Computed values

MoTa4In4Se10 (No. 38) was studied in r²SCAN+rVV10, harmonic, where its r2SCAN frequency of the softest cell-doubling mode (imaginary shown as negative) equals -13 1/cm, its r2SCAN wavenumber of the highest optical mode at Γ excluding the non-analytical term equals 306 1/cm, its lowest Γ-point optical phonon frequency (r2SCAN, negative if imaginary) equals 14 1/cm, its phonon cutoff frequency from r2SCAN equals 306 1/cm and its most negative phonon frequency with r2SCAN+rVV10 (imaginary shown as negative, 0 if no mode is imaginary) equals -13 1/cm. Within r²SCAN, harmonic, Mn10Co3N13 (No. 12) is found to have a r2SCAN frequency of the softest cell-doubling mode (imaginary shown as negative) of 58 1/cm and a CV per unit volume at 298 K (r²SCAN, harmonic) of 3.81 MJ/(m³·K).